Computed values

Zr3Rh (space group Pm-3n) by AM05 → cell volume per atom 19 A^3/atom
InGa5P6 (space group P3m1) by HSE06 hybrid DFT → cell volume per atom 21 A^3/atom